First-principles data

formula; case; functional; remark; ⁷¹Ga quadrupolar coupling constant C_Q [MHz]
amorphous InGaZnO4; Ga atom (bonded to 5 O at 1.86 to 2.00 Å), defect-free, quenched sample 7; HSE06 on r2SCAN geometries; "such values missed their lab check; a learned potential made the glass"; 15.0